r²SCAN run on WCu3 (P-3) finished: magnetic moment = 0.0 μB per atom
r²SCAN run on Mg2Fe2Se5 (C2/m) finished: magnetic moment = 0.0 μB per atom
r²SCAN+rVV10 run on Y2MnBBi (P2) (remark: the magnetic order is undecided) finished: magnetic moment = 0.2 μB per atom
PBEsol+DMFT at 600 K with a fixed double counting run on Co9B (Cmcm), double counting: fixed, bands: pbesol, kelvin: 600 finished: magnetic ions' share of the states at the poorer edge of the gap by DMFT, taken as 0 if there is no gap or a wide band sets it = 0.00 %
r²SCAN+U+rVV10 run on BiNi2AlO6 (P-3c1) finished: density = 6.98 g/cm³, energy above competing phases = 31 meV/atom
r²SCAN run on OsNbO4 (P21/c) finished: magnetic moment = 0.0 μB per atom
r²SCAN run on Ca3RhBi3 (Cmce) finished: density = 6.61 g/cm³, energy above competing phases = 90 meV/atom, cohesive energy = 3.39 eV/atom, states at Fermi level = 0.20 per eV per atom
r²SCAN+rVV10 run on La3AlO (Pm-3m) finished: volume = 25 Å³ per atom
r²SCAN run on Sr-122 (SrFe2As2) (I4/mmm) finished: formation energy = -0.6 eV per atom
r²SCAN run on GaNbO3 (R-3) finished: volume = 17 Å³ per atom
r²SCAN+rVV10 run on AgRuO(PO4) (Pmc21) finished: magnetic moment = 0.0 μB per atom
r²SCAN run on KBe4P3 (P4/mmm) finished: magnetic moment = 0.0 μB per atom
r²SCAN run on Rb3Y2(AsO4)3 (Ia-3d) finished: density = 4.57 g/cm³, energy above competing phases = 70 meV/atom, cohesive energy = 4.93 eV/atom
r²SCAN+U run on Cu3FeO6 (Ibca) (remark: the magnetic order is undecided) finished: magnetic moment = 0.1 μB per atom
r²SCAN run on Ni3IrO6 (R3) finished: magnetic moment = 0.3 μB per atom
r²SCAN+rVV10 run on RhVTe2 (P21/m) finished: formation energy = -0.4 eV per atom
revTPSS run on FeSi-type cobalt monosilicide finished: density = 6.89 g/cm³, states at Fermi level = 0.15 per eV per atom; vs measured: density 6.5 g/cm³ (B20)
r²SCAN run on SrRu2O6 (P-31m) finished: volume = 14 Å³ per atom
r²SCAN run on CaLa2IrO6 (P21/m) (remark: the magnetic order is undecided) finished: magnetic moment = 0.1 μB per atom
r²SCAN run on ReIr2 (I41/amd) finished: shear modulus = 237 GPa, Young's modulus = 589 GPa
r²SCAN run on Na2Nb2Sb2O (I4/mmm) finished: volume = 21 Å³ per atom
r²SCAN+rVV10 run on NdPd3H4 (I4/mmm) (remark: 4f moments left out) finished: magnetic moment = 0.0 μB per atom
r²SCAN run on Sr3Tm2Si5 (P21/m) finished: volume = 24 Å³ per atom
r²SCAN run on Sr3Au2O4 (Pmmn) finished: calculated least direct gap = 0.92 eV